DFT results

r2SCAN+rVV10 run on OH-terminated α-cristobalite SiO2(101) with 4.9 single Si-OH groups per nm², band of the antisymmetric Si-O stretch of O bonded to C and Si (mixed with the skeletal bend at Si bonded to C and three O; 2 modes per cell) at the reacting site after the step O-H* + Si(nPr)(OMe)3 → O-Si(nPr)(OMe)2* + MeOH, 1.6 nm² cell (remark: the product may have lower forms) finished: average length of the stretching bonds = 1.642 Å, bond-projected interatomic force constant in Cartesian coordinates = 23.5 eV/Å², fraction of the band's vibrational character from the assigned motion = 29 %
rev-vdW-DF2 run on amorphous InGaZnO4 surface model (OH coverage = 6.9 nm⁻²), band of the O-H stretch of hydrogen-bonded OH bonded to Ga and In (the lower in wavenumber of 2 such; one mode per cell) at the reacting site after the step O-H* + O-WF5* → (O)2WF4* + HF (earlier: WF6 binds at O-H and loses F as HF), 1.2 nm² cell (remark: one small patch, and a learned potential made the glass; the product may have lower forms) finished: average length of the stretching bonds = 1.006 Å
r2SCAN+rVV10 run on Si(100)-(2×1):H with one H bonded to each Si of every dimer, band of the Si-H stretch of SiH bonded to three Si (the lower in wavenumber of 2 such; 3 modes per cell) at the reacting site after the step Si-H* + Hf(MeCp)2Me(OMe) → Si-Hf(MeCp)2(OMe)* + CH4, 1.2 nm² cell (remark: the product may have lower forms) finished: average length of the stretching bonds = 1.496 Å, bond-projected interatomic force constant in Cartesian coordinates = 15.7 eV/Å²
DFT (PBEsol) run on β-Si3N4(0001) with NH2 and NH coverages of 6.0 and 6.0 nm⁻², band of the N-H stretch of weakly hydrogen-bonded NH bonded to two Si (one mode per cell) at the reacting site after the step Ru(dmbd)(CO)3 → Ru(dmbd)(CO)2* + CO (dmbd = 2,3-dimethylbutadiene), 1.5 nm² cell (remark: the product may have lower forms) finished: average length of the stretching bonds = 1.031 Å